DFT results

## Co5Mn6Ge (Cmmm, orthorhombic)
PBEsol results
lowest optical phonon at the zone centre (negative if imaginary): 107.9 cm⁻¹

## La3RuIn (P63/mmc)
PET-OMat-S (machine-learned potential) results
lowest optical phonon at the zone centre (negative if imaginary): 28.89 cm⁻¹

## ZrNb2Mo (P4/mmm)
MACE-MPA-0 (machine-learned potential) results
lowest optical phonon at the zone centre (negative if imaginary): 106.7 cm⁻¹

## Au2YMg2 (I4/mmm, tetragonal)
PBEsol results
lowest optical phonon at the zone centre (negative if imaginary): 66.45 cm⁻¹

## Zr6C2O (Pnnm, orthorhombic)
PBEsol results
lowest optical phonon at the zone centre (negative if imaginary): 62.21 cm⁻¹

## Ni5Pt6Mo (Immm, orthorhombic)
PBEsol results
lowest optical phonon at the zone centre (negative if imaginary): 84.09 cm⁻¹

## InY2N (Cmcm, orthorhombic)
PET-MAD-S 1.6 (machine-learned potential) results
lowest optical phonon at the zone centre (negative if imaginary): 68.62 cm⁻¹

## RhLaBa2 (P4/nmm, tetragonal)
PBEsol results
lowest optical phonon at the zone centre (negative if imaginary): 20.13 cm⁻¹

## ZnCa4O5 (I4, tetragonal)
rigid-ion Morse (force field) results
lowest optical phonon at the zone centre (negative if imaginary): 108.1 cm⁻¹

## Sc3CAs (Cmcm, orthorhombic)
PBEsol results
lowest optical phonon at the zone centre (negative if imaginary): 123.1 cm⁻¹

## Y6In5Ga (Cmmm)
PBEsol results
lowest optical phonon at the zone centre (negative if imaginary): 29.16 cm⁻¹

## CrSbSe (P213)
PBEsol results
lowest optical phonon at the zone centre (negative if imaginary): 78.15 cm⁻¹

## Pd3PtP (C2/m, monoclinic)
PBEsol results
lowest optical phonon at the zone centre (negative if imaginary): 45.51 cm⁻¹

## Sn4CuPd2 (R-3m, rhombohedral)
PBEsol results
lowest optical phonon at the zone centre (negative if imaginary): 52.99 cm⁻¹

## NaKRbSb (P-3m1, trigonal)
MACE-MPA-0 (machine-learned potential) results
lowest optical phonon at the zone centre (negative if imaginary): 35.92 cm⁻¹

## SnMnSe4 (C2/m, monoclinic)
rVV10 results
lowest optical phonon at the zone centre (negative if imaginary): 66.12 cm⁻¹

## InAu2Sr (P6_3/mmc, hexagonal)
MACE-MPA-0 (machine-learned potential) results
lowest optical phonon at the zone centre (negative if imaginary): 39.40 cm⁻¹

## VTa8 (I4/mmm, tetragonal)
PET-OMat-S (machine-learned potential) results
lowest optical phonon at the zone centre (negative if imaginary): 71.61 cm⁻¹

## Mg4Ca3 (P6_3/m, hexagonal)
MEAM (force field) results
lowest optical phonon at the zone centre (negative if imaginary): 49.01 cm⁻¹

## Al2Rh2Ca (P4/nmm, tetragonal)
PBEsol results
lowest optical phonon at the zone centre (negative if imaginary): 59.06 cm⁻¹

## BaAuIn2Ge (I4mm)
PBEsol results
lowest optical phonon at the zone centre (negative if imaginary): 58.26 cm⁻¹

## AgPdPtB (R3m, rhombohedral)
PBEsol results
lowest optical phonon at the zone centre (negative if imaginary): 71.19 cm⁻¹

## Zn5Ir4 (I4/mmm, tetragonal)
PBEsol results
lowest optical phonon at the zone centre (negative if imaginary): 96.17 cm⁻¹

## Al2PdZr2 (P4/mbm, tetragonal)
SevenNet-l3i5 (machine-learned potential) results
lowest optical phonon at the zone centre (negative if imaginary): 46.53 cm⁻¹

## SrCa2Ga2 (I4/mmm)
PET-MAD-S 1.6 (machine-learned potential) results
lowest optical phonon at the zone centre (negative if imaginary): 77.35 cm⁻¹

## Fe3W2Si (P6_3/mmc, hexagonal)
r²SCAN results
remark: doubtful
lowest optical phonon at the zone centre (negative if imaginary): 105.0 cm⁻¹

## Ag2GeS3 (Imm2, orthorhombic)
PET-OMAD-S (machine-learned potential) results
lowest optical phonon at the zone centre (negative if imaginary): 35.50 cm⁻¹

## Au2CaBa (P4/mmm, tetragonal)
MACE-MPA-0 (machine-learned potential) results
lowest optical phonon at the zone centre (negative if imaginary): 47.46 cm⁻¹

## RhNi3 (Pmmn)
PBEsol results
lowest optical phonon at the zone centre (negative if imaginary): 127.9 cm⁻¹

## Ga3Ba (P6_3/mmc, hexagonal)
PBEsol results
lowest optical phonon at the zone centre (negative if imaginary): 46.78 cm⁻¹

## Pd5Hf3 (P4/mmm, tetragonal)
PBEsol results
lowest optical phonon at the zone centre (negative if imaginary): 53.90 cm⁻¹

## CrCo4 (I4/m)
MEAM (force field) results
lowest optical phonon at the zone centre (negative if imaginary): 165.4 cm⁻¹